Calculated properties

single Ni atom adsorbed at a close-packed step of Ta(110) / RPBE (remark: the same calculation in r2SCAN+rVV10 missed its lab check on barriers) / energy barrier for adatom hops across the upper terrace 0.478 eV / hop barrier for an adatom attached at the step's foot, moving along the step 0.457 eV / E$_a$ for step descent by hopping (initial state at the upper step edge) 1.031 eV / Ehrlich-Schwoebel (ES) barrier, hopping mechanism, as descent saddle minus terrace saddle 0.641 eV / exchange barrier for interlayer transport down the step, measured from the upper-edge site 0.904 eV / Ehrlich–Schwöbel barrier via atomic exchange (saddle-point energy at the step minus that on the terrace) 0.514 eV
single In atom adsorbed at a close-packed step of Al(100) / r²SCAN+rVV10 (remark: this method missed its lab check on barriers) / energy barrier for adatom hops across the upper terrace 0.305 eV / hop barrier for an adatom attached at the step's foot, moving along the step 0.159 eV / E$_a$ for step descent by hopping (initial state at the upper step edge) 0.566 eV / Ehrlich-Schwoebel (ES) barrier, hopping mechanism, as descent saddle minus terrace saddle 0.225 eV / exchange barrier for interlayer transport down the step, measured from the upper-edge site 0.775 eV / Ehrlich–Schwöbel barrier via atomic exchange (saddle-point energy at the step minus that on the terrace) 0.433 eV
single Co adatom at a square-microfacet (A-type) step on the Zr(0001) surface / RPBE (remark: the same calculation in r2SCAN+rVV10 missed its lab check on barriers; the program warned about an electronic state; functionals disagree on its spin; the slab's magnetism may be an artefact) / energy barrier for adatom hops across the upper terrace 0.368 eV / hop barrier for an adatom attached at the step's foot, moving along the step 0.665 eV / E$_a$ for step descent by hopping (initial state at the upper step edge) 0.358 eV / Ehrlich-Schwoebel (ES) barrier, hopping mechanism, as descent saddle minus terrace saddle -0.059 eV / exchange barrier for interlayer transport down the step, measured from the upper-edge site 0.358 eV
single Pd adatom at a square-microfacet (A-type) step on the Ti(0001) surface / r²SCAN+rVV10 (remark: this method missed its lab check on barriers) / energy barrier for adatom hops across the upper terrace 0.155 eV / hop barrier for an adatom attached at the step's foot, moving along the step 0.300 eV / E$_a$ for step descent by hopping (initial state at the upper step edge) 1.120 eV / Ehrlich-Schwoebel (ES) barrier, hopping mechanism, as descent saddle minus terrace saddle 0.955 eV / exchange barrier for interlayer transport down the step, measured from the upper-edge site 0.346 eV / Ehrlich–Schwöbel barrier via atomic exchange (saddle-point energy at the step minus that on the terrace) 0.180 eV
a single Sb adatom at a B step (with a triangular microfacet) of Ru(0001) / r²SCAN+rVV10 (remark: this method missed its lab check on barriers; the slab's magnetism may be an artefact) / energy barrier for adatom hops across the upper terrace 0.248 eV / E$_a$ for step descent by hopping (initial state at the upper step edge) 0.665 eV / Ehrlich-Schwoebel (ES) barrier, hopping mechanism, as descent saddle minus terrace saddle 0.513 eV
individual Co adatom at the Ni(111) B-step with triangular microfacets / RPBE (remark: the same calculation in r2SCAN+rVV10 missed its lab check on barriers; the adatom is metastable, as it's lower once it enters or rearranges the surface) / energy barrier for adatom hops across the upper terrace 0.103 eV / hop barrier for an adatom attached at the step's foot, moving along the step 0.326 eV / E$_a$ for step descent by hopping (initial state at the upper step edge) 0.626 eV / Ehrlich-Schwoebel (ES) barrier, hopping mechanism, as descent saddle minus terrace saddle 0.524 eV / exchange barrier for interlayer transport down the step, measured from the upper-edge site 0.171 eV / Ehrlich–Schwöbel barrier via atomic exchange (saddle-point energy at the step minus that on the terrace) 0.068 eV
individual Mo adatom at the Ag(111) B-step with triangular microfacets / r²SCAN+rVV10 (remark: this method missed its lab check on barriers; the adatom is metastable, as it's lower once it enters or rearranges the surface) / energy barrier for adatom hops across the upper terrace 0.029 eV / hop barrier for an adatom attached at the step's foot, moving along the step 0.273 eV / E$_a$ for step descent by hopping (initial state at the upper step edge) 0.431 eV / Ehrlich-Schwoebel (ES) barrier, hopping mechanism, as descent saddle minus terrace saddle 0.424 eV / exchange barrier for interlayer transport down the step, measured from the upper-edge site 0.119 eV / Ehrlich–Schwöbel barrier via atomic exchange (saddle-point energy at the step minus that on the terrace) 0.112 eV